With r²SCAN with HSE06 band edges, we obtain for crystalline HfZr deposited on a-Al₂O₃, with 4.5 interfacial O atoms per nm² (remark: a learned potential made the glass; doubtful) a Schottky barrier to the valence band of 4.819 eV.
With r²SCAN, we obtain for YB12 on α-Ga2O3(0001) an interfacial energy per unit area (γ_int) of -0.53 J m-2.